crystal; case; functional; remark; result
α-cristobalite SiO2(101) slab with 4.9 single Si–OH groups per square nanometer of surface; "reaction Si-O-H* + SiH(NMe2)3 → Si-O-SiH(NMe2)2* + HNMe2 (next cycle's ligand exchange; following O-H* + SiCl4 → O-SiCl3* + HCl and then O-SiCl3* + H2O → O-SiCl2(OH)* + HCl and then O-SiCl2(OH)* + H2O → O-SiCl(OH)2* + HCl and then O-SiCl(OH)2* + H2O → O-Si(OH)3* + HCl; the grafted Si is bonded to one O of the surface), 1.63 nm² cell"; rev-vdW-DF2//r²SCAN+rVV10; r2SCAN+rVV10 missed its lab check on barriers; "activation barrier (from the adsorbed state) 0.62 eV; transition-state energy (relative to the separated reactants) -0.48 eV; reverse barrier (from the adsorbed products) 0.68 eV; overall barrier (largest rise from any state to a later one, desorption included) 0.62 eV"
Ge(111), with one H on each top Ge atom; etch step (*Ge)3Ge(CH3) + H2O(g) → (*Ge)2Ge(CH3)(OH) + *GeH (H2O breaking the Ge-Ge back bond), 1.25 nm² cell; RPBE//r²SCAN+rVV10; r2SCAN+rVV10 missed its lab check on barriers; "activation barrier (from the adsorbed state) 2.44 eV; transition-state energy (relative to the separated reactants) 2.48 eV; reverse barrier 0.99 eV; overall barrier (largest rise from any state to a later one) 2.48 eV"
Si(111)(2×2) surface reconstructed with adatoms and rest atoms, no adsorbates; etch step COF2(g) → COF (on 1 Si) + F (on 1 Si) (COF2 breaking its C-F bond), 1.54 nm² cell; r²SCAN+rVV10; "not checked against measurements; a barrierless path may exist; a higher saddle may lie on the way; other bonds change too; the path starts from an adduct; the saddle covers only a later part of the step"; "activation barrier (from the start of the path) 1.07 eV; transition-state energy (relative to the separated reactants) -0.57 eV"